Computed values

AlInGa6Sb8 [F-43m] (+3% (110) biaxial strain) was studied in r2SCAN meta-GGA, where its density equals 5.125 g/cm³, its mean distance to the nearest neighbour equals 2.694 Å, its shortest distance from In to its first shell of neighbours equals 2.801 Å, its longest distance from In to its first shell of neighbours equals 2.825 Å and its strain normal to the (110) plane equals -1.446 %.

SnCd3S4 [Cmmm] was studied in DFT (PBEsol), where its density equals 5.868 g/cm³, its mean distance to the nearest neighbour equals 2.715 Å, its lattice constant a equals 7.743 Å, its lattice constant b equals 10.96 Å, its lattice constant c equals 3.895 Å and its mean distance from the Cd site to its 6 nearest neighbours equals 2.726 Å.